elementary step NH3* → NH2* + H* on the Ru(0001) surface precovered by 1.9 Me-amd nm⁻², 1.59 nm² cell, Me-amd: N,N'-dimethylacetamidinate by rev-vdW-DF2 (remark: this method missed its lab check on clean surfaces' barriers; the clean surface's cell may differ in width) -> change in transition-state energy from the clean surface, with both energies relative to the gas 0.27 eV
reaction Rh(acac)(cod)* → Rh(cyclo[CH2CH2CHCHCH2CHCHCH])(acac)* + H* on Rh(211) precovered with 5.6 Al per nm², 1.78 nm² cell, acac: acetylacetonate, cod: 1,5-cyclooctadiene by optB88-vdW//rev-vdW-DF2 (remark: the same calculation in rev-vdW-DF2 missed its lab check on clean surfaces' barriers; the clean surface was searched harder than the layer; it binds differently on the clean surface) -> change in transition-state energy from the clean surface, with both energies relative to the gas 1.06 eV